Simulation summary

DFT-r2SCAN gives NaInF$_4$ (P3$_1$, No. 144) an average Bader volume of Na of 8.7 Å^3, an average Bader volume of In of 10.8 Å^3 and an average Bader volume of F of 14.7 Å^3.

r2SCAN+rVV10 gives Na3AsBr6 (P21/c) an average Bader volume of Na of 9.9 Å^3, an average Bader volume of As of 15.7 Å^3 and an average Bader volume of Br of 37.8 Å^3.

DFT-r2SCAN gives TiIr$_5$Ga$_4$ (P4/mmm, No. 123) an average Bader volume of Ti of 8.3 Å^3, an average Bader volume of Ir of 18.5 Å^3 and an average Bader volume of Ga of 10.1 Å^3.

DFT-r2SCAN gives Pd5In (Cmmm) an average Bader volume of Pd of 15.8 Å^3 and an average Bader volume of In of 14.3 Å^3.

r2SCAN+rVV10 gives NaCa$_3$Sb$_2$H (Immm, No. 71) an average Bader volume of Na of 9.1 Å^3, an average Bader volume of Ca of 15.5 Å^3, an average Bader volume of Sb of 53.7 Å^3 and an average Bader volume of H of 13.5 Å^3.

DFT-r2SCAN predicts that Li2PuZr2Se6 (C2/m) has an average Bader volume of Li of 4.0 Å^3, an average Bader volume of Pu of 21.1 Å^3, an average Bader volume of Zr of 14.0 Å^3 and an average Bader volume of Se of 34.1 Å^3.

r2SCAN+U predicts that Zn$_2$Fe$_3$VO$_8$ (C2/m, No. 12) has an average Bader volume of Zn of 10.8 Å^3, an average Bader volume of Fe of 7.5 Å^3, an average Bader volume of V of 7.7 Å^3 and an average Bader volume of O of 12.3 Å^3.

DFT-r2SCAN predicts that CaLaPt (P4/mmm) has an average Bader volume of Ca of 23.5 Å^3, an average Bader volume of La of 30.7 Å^3 and an average Bader volume of Pt of 45.7 Å^3.